First-principles data

compound; space group; system; method; computed direct band gap [eV]
RbHgBiBr6; P312; (11-20) surface, 11.0 Å film; r²SCAN; 3.235
Mg2AgAlSe4; I-42m; (100) surface, 14.9 Å film; HSEsol; 2.078